r2SCAN predicts that hafnium on the gallium site near the interface of a-HfO₂ on a-InGaZnO₄ (d = 1.1 Å from interface 1 into a-InGaZnO₄, local coordination 5 × O) (remark: one site in one model; shallow levels aren't counted) has a stable charge state q for any EF in the a-InGaZnO₄ gap of 1 e. DD-PBE0 predicts that interstitial hydrogen in amorphous indium magnesium oxide (In:Mg = 5:1) (Δμ = 0 relative to ½H₂, EF = CBM, sample 4 with 145 atoms) (remark: a learned potential made the glass; the activation energy is too high, to judge by measurements on In-Ga-Zn oxides) has a formation energy of the most stable site plus percolation barrier for migration, charge +1 of 0.25 eV. RPBE//r2SCAN+rVV10 gives the reaction S(g) → S(surface) on initially clean Si(100)-p(2×2) with buckled dimers after adsorption of 6.8 S atoms per nm² (surface area of 1.18 nm² per cell) (remark: r2SCAN+rVV10 missed its lab check on metals; a rebuilt layer, which a real surface needn't reach) a mean energy of reaction for building up this coverage from zero of -4.34 eV. PBEsol on HSE06 geometries gives an O vacancy (charge +2; 6.8 Å into the amorphous In3GaZn2O8 from the interface; nearest its centre are O at 1.7 Å, Zn at 2.2 Å and Zn at 2.4 Å) in a stack of amorphous Al2O3 on amorphous In3GaZn2O8 (remark: atoms' shifts narrowly missed their lab check; one small model of the interface; includes a wider rearrangement of the stack; an unsure alignment) a change in initial-state O 1s binding energy caused by the defect at one atom 3.4 Å from its centre of 0.54 eV, a change in initial-state In 3d binding energy caused by the defect at one atom 3.6 Å from its centre of 0.14 eV, a change in initial-state Zn 2p binding energy caused by the defect at one atom 3.7 Å from its centre of 0.28 eV, a change in initial-state O 1s binding energy caused by the defect at one atom 3.7 Å from its centre of 0.47 eV and a change in initial-state Ga 2p binding energy caused by the defect at one atom 3.7 Å from its centre of 0.32 eV. harmonic transition-state theory on r2SCAN+rVV10//rev-vdW-DF2 gives the reaction Al(CH3)3* → Al(CH3)2* + CH3* on Al/Sc-terminated Al3Sc(111) precovered with 2.5 (MeCp) per nm² (in-plane cell area 2.03 nm²) (remark: the same calculation in rev-vdW-DF2 missed its lab check on clean surfaces' barriers; the surface itself rearranges; the layer rearranges into a higher form than its reference, and a lower one may exist; may include a further rebuilding of the surface) a log10 kf(200 °C) in s⁻¹ of 6.5, a log10 kf(300 °C) in s⁻¹ of 7.2, a log10 kf(400 °C) in s⁻¹ of 7.7 and a 300 °C reverse rate constant per site at unit coverages, log10(k/s⁻¹) of 7.6. HSE06 on r2SCAN+rVV10 geometries gives a CuInP2S6-type monolayer of CuScP2Se6 (relaxed from a polar start, dipole pointing up) (remark: not checked against measurements; another form is lower than the polar one) an Ev(K) vs. top-surface vacuum level of -6.200 eV and a conduction band minimum at K relative to the top vacuum level of -3.777 eV. HSE06-D3//r2SCAN+rVV10 predicts that atomic N on OCH₃-covered α-cristobalite SiO₂(101) (4.9 per nm²) (coverage 0.61 per nm², reacted: NH2 (with H2 from the surface, on C)) (remark: not checked against measurements; other products may be lower) has an E_ads for reactive adsorption from the gas phase (negative if exothermic) of -3.46 eV. HSE06 ΔSCF on r2SCAN+rVV10 geometries predicts that a surface Zr atom (bonded to 6 O, and to N of the adsorbate; 1.5 Å below the adsorbate-free surface's top heavy atom; one of 2 alike) beside intact adsorbed HfCp(NMe2)3 on hydroxylated monoclinic ZrO2(-111), with 4.5 bridging OH per nm² (coverage 0.75 per nm²) (remark: its lab check passed, but had no case like this; partly dissociated, with a bond stretched by over 18%; at best metastable, as a reacted form is lower; a bond of the surface opens; less sure, as electrons probably drifted into a level that the hole pulls down; less sure for a transition metal in a compound) has a Zr 3d5/2 relative binding energy (substrate line set to zero) of 0.00 eV. RPBE//rev-vdW-DF2 gives the reaction Ru(acac)3* → Ru(CH3C(O)CC(CH3)O)(acac)2* + H* on Al-terminated RuAl(100) precovered with 4.3 C2H5 per nm² (1.61 nm² cell, acac: acetylacetonate) (remark: the reactant is unbound in this method, so this means little) an activation barrier relative to the adsorbed reactant of 1.99 eV. RPBE on r2SCAN geometries predicts that tantalum diffusion via vacancies in trinickel silicide (Pm3̄m) (occupying the Ni lattice site, associated with a missing Ni atom) (remark: not checked against measurements) has a binding energy of the solute–vacancy pair (positive values mean binding) of 0.26 eV. r2SCAN predicts that Nb_Si at the perfect screw dislocation in silicon carbide (F4̄3m) (Burgers vector 1/2⟨110⟩, line along ⟨110⟩, core structure: glide set, reconstructed with a double period, one defect per 12.3 Å of line) (remark: not checked against measurements) has a core-site defect level (+1/0) above bulk Ev of 1.31 eV. r2SCAN+rVV10 on rev-vdW-DF2 geometries gives an ordered monolayer of the phosphonic acid C12H11O3P (R-PO(OH)2 → RPO3H* + ½ H2, R = biphenyl-4-yl) on Ta(110) (clean surface) (remark: this kind of calculation missed its lab check; at one density or more, a proton has passed between the heads, so the equation gives their average form) an optimal packing density among 3.72, 4.35 and 5.21 (lowest energy per molecule) of 3.72 molecules/nm².